r²SCAN+rVV10 predicts that the 121Sb Mössbauer spectrum of BrCa$_{2}$Sb (C2/c) has an average Mössbauer isomer shift (IS) referenced to InSb of 1.65 mm/s.
r²SCAN+rVV10 gives Bi$_{4}$Hf$_{5}$ (I4/m) a theoretical band gap E$_{g}$ of 0.0 eV.